Computed values

Crystal	Functional	Remark	ΔG of adsorption at 200 °C and a pressure of 10 Pa, harmonic adsorbate model [eV]	ΔG of adsorption at 300 °C and a pressure of 10 Pa, harmonic adsorbate model [eV]	ΔG of adsorption at 400 °C and a pressure of 10 Pa, harmonic adsorbate model [eV]
Ti(CH3CH(CH3)O)4 adsorbed on Si-terminated C54-TiSi2(111)	rev-vdW-DF2	this method missed its lab check on binding energies	-0.23	0.12	0.46